[r²SCAN] rhombohedral FOY, Pd_i center (remark: the spin is unsure; a lower state may be missing): local moment on the Pd atom (charge +1, in its PAW sphere) = 0.75 μB